formula & system & theory & remark & quadrupole coupling C_Q of ¹⁷O [MHz] & field-gradient asymmetry η \\
\hline
amorphous InGaZnO4 & O atom (neighbours Ga at 1.87 Å (which has 4 O), Ga at 1.92 Å (3 O), In at 2.32 Å (6 O); 2.63 Å from the defect) at interstitial H (charge -1; as H on metal; nearest metals Ga at 1.6 Å, Zn at 2.0 Å, Ga at 2.8 Å, In at 3.0 Å and Ga at 3.3 Å) & LAK on r2SCAN geometries & such values missed their lab check; a learned potential made the glass; usually not the lowest form at this charge; includes a lasting rearrangement of the glass & 4.89 & 0.48 \\